First-principles data

At the SevenNet-0 (machine-learned potential) level, Zr₃BN [R32] shows a shear modulus (VRH average) of 53.34 GPa, an aggregate Young's modulus Y (VRH) of 142.7 GPa, an elastic constant C11 of 212.6 GPa, an elastic constant C12 of 117.7 GPa, an elastic constant C13 of 109.6 GPa and an elastic constant C33 of 215.6 GPa. At the SevenNet-0 (machine-learned potential) level, Sr₄CaCdO₆ [C2/m] shows a shear modulus (VRH average) of 44.85 GPa, an aggregate Young's modulus Y (VRH) of 115.3 GPa, a highest Γ-point phonon frequency of the simulation cell of 417.0 cm⁻¹, an E_mix (ref. Sr₂CdO₃ and Sr₂CaO₃, both P3̄m1) of -3.601 meV per atom, a Poisson's ratio (Hill) of 0.285 and an isotropic aggregate V_P of 5.419 km/s. According to PET-OMAD-S (machine-learned potential), Pb₂SnSe₃ [P3̄m1] has a shear modulus (VRH average) of 22.10 GPa, an aggregate Young's modulus Y (VRH) of 57.34 GPa, an elastic constant C11 of 76.21 GPa, an elastic constant C12 of 24.73 GPa, an elastic constant C13 of 40.38 GPa and an elastic constant C33 of 61.10 GPa. At the r2SCAN level, GeO2 [Ama2] shows a shear modulus (VRH average) of 21.88 GPa, an aggregate Young's modulus Y (VRH) of 53.15 GPa, a Poisson's ratio (Hill) of 0.215, an isotropic aggregate V_P of 4.123 km/s and a polycrystalline shear wave velocity of 2.485 km/s. As measured, GeO2 (amorphous) has a Poisson's ratio of 0.192 and a longitudinal speed of sound of 3.61 km/s (290 K). As measured, GeO2 (amorphous, vitreous) has a shear modulus of 18.9 GPa (77 K) and a Young's modulus of 43.3 GPa (298 K). As measured, GeO2 (rutile, P42/mnm) has a transverse speed of sound of 4.9 km/s (298 K). According to PET-OMAD-S (machine-learned potential), Cu₅Ag [P6̄m2] has a shear modulus (VRH average) of 47.71 GPa, an aggregate Young's modulus Y (VRH) of 129.1 GPa, an elastic constant C11 of 218.3 GPa, an elastic constant C12 of 133.9 GPa, an elastic constant C13 of 92.24 GPa and an elastic constant C33 of 243.4 GPa. According to EAM (force field), AuCu₇ [Fm3̄m] has a shear modulus (VRH average) of 26.66 GPa, an aggregate Young's modulus Y (VRH) of 73.98 GPa, an elastic constant C11 of 122.7 GPa, an elastic constant C12 of 103.5 GPa, an elastic constant C44 of 51.22 GPa and a Poisson's ratio (Hill) of 0.388. According to SevenNet-0 (machine-learned potential), Sc2Mn2NiRh3 [Fmmm] has a shear modulus (VRH average) of 30.86 GPa, an aggregate Young's modulus Y (VRH) of 86.00 GPa, a highest Γ-point phonon frequency of the simulation cell of 223.3 cm⁻¹, an E_mix (ref. ScMnRh₂ and ScMnNi₂, both P4/mmm) of -5.085 meV per atom, a Poisson's ratio (Hill) of 0.393 and an isotropic aggregate V_P of 4.784 km/s. At the PET-OMAD-S (machine-learned potential) level, Sn₄BN₃ [Pm3̄m] shows a shear modulus (VRH average) of 92.12 GPa, an aggregate Young's modulus Y (VRH) of 232.6 GPa, an elastic constant C11 of 263.8 GPa, an elastic constant C12 of 112.8 GPa, an elastic constant C44 of 105.2 GPa and a Poisson's ratio (Hill) of 0.262. According to PBEsol, SrCuGaN [P4/nmm] has a shear modulus (VRH average) of 36.20 GPa, an aggregate Young's modulus Y (VRH) of 95.06 GPa, an elastic constant C11 of 119.3 GPa, an elastic constant C12 of 60.14 GPa, an elastic constant C13 of 63.30 GPa and an elastic constant C33 of 158.6 GPa. At the PET-OMat-S (machine-learned potential) level, dipalladium silicide (Pd₂Si) [P4/nmm] shows a shear modulus (VRH average) of 43.36 GPa, an aggregate Young's modulus Y (VRH) of 119.4 GPa, an elastic constant C11 of 187.5 GPa, an elastic constant C12 of 146.2 GPa, an elastic constant C13 of 127.1 GPa and an elastic constant C33 of 305.3 GPa. According to PBEsol, AgHg2GaTe4 [I-42m] has a shear modulus (VRH average) of 15.73 GPa, an aggregate Young's modulus Y (VRH) of 42.29 GPa, an elastic constant C11 of 58.39 GPa, an elastic constant C12 of 38.84 GPa, an elastic constant C13 of 39.09 GPa and an elastic constant C33 of 56.75 GPa. According to PBEsol, Hf₂NbInC [P4/mmm] has a shear modulus (VRH average) of 68.45 GPa, an aggregate Young's modulus Y (VRH) of 180.5 GPa, an elastic constant C11 of 272.0 GPa, an elastic constant C12 of 100.3 GPa, an elastic constant C13 of 102.4 GPa and an elastic constant C33 of 344.9 GPa.